| compound | space group | case | functional | remark | result |
|---|---|---|---|---|---|
| AuBiTe | C2/c | +2.4% biaxial strain in the (001) plane | hybrid DFT (HSE06) | - | calculated min. direct gap 0.807 eV; energy difference ΔE with respect to the unstrained lattice 5.951 meV/atom; half-trace of the in-plane stress tensor (compression negative) 1.283 GPa |
| PbCd3SeTe3 | Pmm2 | +1% biaxial strain in the (001) plane, other dimensions held | B3LYP | - | calculated min. direct gap 2.538 eV |
| MoTlCl6 | Fm-3m | - | WC | - | min. optical phonon freq. at Γ (imag. as negative) -34.78 cm-1 |
| CdZn2S3 | P3m1 | - | DFT (PBEsol) | - | mean atomic volume 21.0 Å³/atom |
| C6H8O4 | P1 | at a pressure of 2 GPa | PBEsol+D3(BJ) | doubtful | average electron effective mass 2.67 m₀ |
| PdNiGe2 | P2_1/m | under uniaxial strain of -1.2% in the [001] direction | rev-vdW-DF2 | - | electronic DOS in a window of about ±0.2 eV centered on the Fermi energy 0.348 states/eV per atom; energy difference ΔE with respect to the unstrained lattice 0.759 meV/atom; σ (uniaxial, tension positive) -1.104 GPa |
| CoNi2In3 | P4/mmm | - | DFT (PBEsol) | - | mean atomic volume 14.8 Å³/atom |
| YZrSbO6 | P312 | - | SevenNet-l3i5 (machine-learned potential) | - | elastic constant C44 68.26 GPa; Poisson's ratio from the Hill-averaged bulk and shear moduli 0.301; longitudinal sound speed in the polycrystalline material 6.420 km/s; polycrystalline transverse sound velocity 3.428 km/s; Debye characteristic temperature from elastic data 475.8 K |